| compound | symmetry | system | functional | remark | result |
|---|---|---|---|---|---|
| WNbSi2C4 | P3m1 | - | DFT-r2SCAN | without LO-TO splitting | highest-frequency Γ mode without LO–TO splitting 819 1/cm |
| ordered Mg0.8Hg0.2Se0.4Te0.6 | Imm2 | constrained to the Mg4MnSe2Te3 lattice | DFT-r2SCAN | without LO-TO splitting | highest-frequency Γ mode without LO–TO splitting 305 1/cm |
| barium carbide Ba2C3 | Pnnm | - | MACE-MPA-0+D3(BJ) (machine-learned potential) | doubtful: it relaxed to a cell whose proportions differ from the given one's by over 8% | softest optical mode frequency at q = 0 (negative if unstable) 63.62 1/cm |
| PbMg4Te3Se2 | C2/m | - | DFT-PBEsol | - | compression modulus 53 GPa |